First-principles data

| compound | symmetry | case | theory | remark | result |
|---|---|---|---|---|---|
| diamond cubic Si | Fd-3m | Au on Si's site next to interstitial Cr, net spin 2 μB at charge +1 and 3 μB at charge 0 | DD-r2SCAN | may be a broken-symmetry spin state; such values missed their lab check | relaxation energy (charge +1, from the geometry of charge 0) 0.07 eV; Huang Rhys factor (charge +1, from the geometry of charge 0) 2.6; effective phonon energy (charge +1, along the +1/0 configuration coordinate) 28 meV; relaxation energy (charge 0, from the geometry of charge +1) 0.07 eV; Huang Rhys factor (charge 0, from the geometry of charge +1) 2.6; effective phonon energy (charge 0, along the +1/0 configuration coordinate) 28 meV |
| oxygen adatom layer on the Ti5Si3(0001) surface exposing both silicon and titanium | - | cell cross-section 1.44 nm^2 | rev-vdW-DF2 | - | work function (2.1 per nm²) 4.42 eV; work function (6.3 per nm²) 4.77 eV; mean Bader charge per adsorbate (6.3 per nm²) -1.37 e |
| SiO2 on fully strained Si0.75Ge0.25(001) (a_∥ = a_Si) | - | Si dangling bond (backed by two Si and one Ge, a model of the Pb1 centre) near the interface, 1.0 Å into the Si0.75Ge0.25 from interface 1, total charge 0, reaction: Si-H + HCl → Si-Cl + H2 | r2SCAN + transition-state theory with a kT/h prefactor | one path at one site in one model; not checked against measurements | log10 of the zero-point-corrected forward rate per second (at 125 °C) -0.8; log10 of the zero-point-corrected forward rate per second (at 400 °C) 5.0; log10 of the zero-point-corrected reverse rate per second (at 125 °C) 1.6; log10 of the zero-point-corrected reverse rate per second (at 400 °C) 6.5 |
| reaction NiCp(NO)* → Ni(cyclo[CCHCHCHCH])(NO)* + H* on Al/Ni-terminated NiAl(110) precovered with 12.8 Al per nm² | - | cell cross-section 0.94 nm^2 | rev-vdW-DF2 | the surface itself rearranges; the barrier may be too low, as DFT didn't follow the whole path | C-H distance in the transition state (breaking bond) 1.65 Å; magnitude of the transition state's imaginary frequency (rigid slab) 947 cm-1; zero-point correction to the forward barrier -0.15 eV |